{"formula": "a free-standing (110) film of 6 cation layers cut from tetragonal (P42/nmc) ZrO2", "case": "indexed on a 3.6 × 3.6 × 5.2 Å cell, at -3% biaxial strain, bare", "xc": "PBEsol on r2SCAN+rVV10 geometries", "remark": "not checked against measurements", "excess energy of the equally strained parent bulk over the zero-strain bulk monoclinic polymorph (P21/c) [meV per cation]": 144.4}
{"formula": "a free-standing (101) film of 8 cation layers cut from polar orthorhombic (Pca21) HfO2", "case": "polar axis c, at -3% biaxial strain, bare, faces named by its polarization as cut", "xc": "PBEsol on r2SCAN+rVV10 geometries", "remark": "not checked against measurements", "excess energy of the equally strained parent bulk over the zero-strain bulk monoclinic polymorph (P21/c) [meV per cation]": 140.3}